DFT results

HfPdSi (space group Pnma) | r2SCAN | −Re(ε)/Im(ε) at a wavelength of 633 nm: 0.00 | R at 633 nm: 57 % | visible light transmittance of a film 10 nm thick: 21 % | polarization contrast in reflectance at 633 nm: 6 points | imaginary part of the interband dielectric function averaged over 800–2500 nm: 27.9 | average 700–1350 nm optical absorption per particle volume for a small spherical nanoparticle in water: 3.2 μm² per μm³
ordered AgTe$_{0.25}$S$_{1.75}$ (space group R3), wavelength: 633, thickness: 200 | PBEsol, for the best-conducting or the mean polarisation | lowest plasmon energy for the most conductive or the average polarisation: 1.68 eV